At the DFT-r2SCAN level, antiperovskite Mg3BiN shows a calculated density of 5.79 g/cc, a formation energy ΔEcp relative to the most competing phases of -12 meV/atom and a cohesive energy of 3.08 eV/atom.

At the r2SCAN+U level, RuWO4 (Pnc2, no. 30) shows a calculated density of 9.14 g/cc and a D(EF) of 0.146 per eV per atom.

Experiment gives Co3S4 (Fd-3m) a density of 4.8772 g/cm³ (linnaeite, spinel type, 298 K, X-ray diffraction). At the DFT-r2SCAN level, Co3S4 (Fd-3m, no. 227) shows a calculated density of 4.80 g/cc, a formation energy ΔEcp relative to the most competing phases of -43 meV/atom and a cohesive energy of 4.23 eV/atom.

According to r2SCAN+rVV10, Rb2CuZnSiAs3 (Pm, no. 6) has a calculated density of 3.84 g/cc, a formation energy ΔEcp relative to the most competing phases of 133 meV/atom and a cohesive energy of 2.99 eV/atom.

According to DFT-r2SCAN, CuBe2BS4 (Pmc21) has a calculated density of 3.21 g/cc, a formation energy ΔEcp relative to the most competing phases of 3 meV/atom and a cohesive energy of 4.51 eV/atom.

According to r2SCAN+rVV10, Ac5Sn3O (P63/mcm, no. 193) has a calculated density of 8.59 g/cc, a formation energy ΔEcp relative to the most competing phases of 46 meV/atom, a cohesive energy of 4.93 eV/atom and a D(EF) of 0.45 per eV per atom.

At the DFT-r2SCAN level, CaCoGa2Al4 (P4/mmm, no. 123) shows a calculated density of 4.10 g/cc, a formation energy ΔEcp relative to the most competing phases of 30 meV/atom, a cohesive energy of 3.75 eV/atom and a D(EF) of 0.35 per eV per atom.

At the DFT-r2SCAN level, Al4Si3O12 (I-42d) shows a calculated density of 3.59 g/cc, a formation energy ΔEcp relative to the most competing phases of 20 meV/atom and a cohesive energy of 6.45 eV/atom.

At the r2SCAN+rVV10 level, Zn3(CN2)2(OH)F (Imm2, no. 44) shows a calculated density of 3.40 g/cc and a cohesive energy of 4.49 eV/atom.

At the DFT-r2SCAN level, PbNd3Sn3TaO14 (C2/c) shows a calculated density of 7.72 g/cc and a formation energy ΔEcp relative to the most competing phases of 15 meV/atom.

As measured, ScS (Fm-3m) has a density of 3.66 g/cm³ (NaCl type, 298 K). At the DFT-r2SCAN level, rock-salt ScS (Fm-3m) shows a calculated density of 3.62 g/cc, a formation energy ΔEcp relative to the most competing phases of 16 meV/atom, a cohesive energy of 5.60 eV/atom and a D(EF) of 0.51 per eV per atom.

According to r2SCAN+rVV10, Ba2SbF7 (P21/c, no. 14) has a calculated density of 5.46 g/cc, a formation energy ΔEcp relative to the most competing phases of 8 meV/atom and a cohesive energy of 4.92 eV/atom.

According to DFT-r2SCAN, RhGa3 (Cmcm, no. 63) has a calculated density of 8.33 g/cc, a formation energy ΔEcp relative to the most competing phases of -1 meV/atom, a cohesive energy of 3.94 eV/atom and a D(EF) of 0.30 per eV per atom.

Experimentally, ScH2 (Fm-3m) has a density of 2.851 g/cm³ (CaF2 type, 298 K). According to DFT-r2SCAN, fcc ScH2 has a calculated density of 2.89 g/cc, a formation energy ΔEcp relative to the most competing phases of -33 meV/atom, a cohesive energy of 3.64 eV/atom and a D(EF) of 0.22 per eV per atom.

Experiment gives KGaO2 (Pbca) a density of 3.78 g/cm³. At the DFT-r2SCAN level, KGaO2 (Pna21, no. 33) shows a calculated density of 3.82 g/cc, a formation energy ΔEcp relative to the most competing phases of 10 meV/atom and a cohesive energy of 4.38 eV/atom.

According to DFT-r2SCAN, PdTl (P63/mmc, no. 194) has a calculated density of 11.92 g/cc, a formation energy ΔEcp relative to the most competing phases of 35 meV/atom, a cohesive energy of 3.30 eV/atom and a D(EF) of 0.33 per eV per atom.

In experiments on IrSi (Pnma), the density is 13.067 g/cm³ (MnP type, X-ray density). At the DFT-r2SCAN level, MnP-type IrSi shows a calculated density of 12.95 g/cc, a cohesive energy of 6.63 eV/atom and a D(EF) of 0.349 per eV per atom.

At the optB86b-vdW level, PdPb3Bi2 (I4/mcm, no. 140) shows a calculated density of 11.11 g/cc, a formation energy ΔEcp relative to the most competing phases of 39 meV/atom and a D(EF) of 0.53 per eV per atom.

At the DFT-r2SCAN level, Nb2AlB6 (P6/mmm, no. 191) shows a calculated density of 5.68 g/cc, a formation energy ΔEcp relative to the most competing phases of 42 meV/atom, a cohesive energy of 6.45 eV/atom and a D(EF) of 0.28 per eV per atom.

As measured, CaGeO3 (P-1) has a density of 3.75 g/cm³ (wollastonite type). According to DFT-r2SCAN, wollastonite-type CaGeO3 has a calculated density of 3.69 g/cc, a formation energy ΔEcp relative to the most competing phases of 12 meV/atom and a cohesive energy of 5.42 eV/atom.

At the r2SCAN+rVV10 level, RbLaIn4I8 (Pnnm, no. 58) shows a calculated density of 4.58 g/cc, a formation energy ΔEcp relative to the most competing phases of 79 meV/atom and a cohesive energy of 2.93 eV/atom.

At the DFT-r2SCAN level, NaCd13 (Fm-3c, no. 226) shows a calculated density of 7.51 g/cc, a formation energy ΔEcp relative to the most competing phases of 6 meV/atom, a cohesive energy of 1.11 eV/atom and a D(EF) of 0.13 per eV per atom.

According to DFT-r2SCAN, B2AsP (P-4m2, no. 115) has a calculated density of 4.19 g/cc, a formation energy ΔEcp relative to the most competing phases of 29 meV/atom and a cohesive energy of 4.94 eV/atom.

At the DFT-r2SCAN level, TiCoPo (F-43m) shows a calculated density of 9.33 g/cc, a cohesive energy of 3.87 eV/atom and a D(EF) of 0.337 per eV per atom.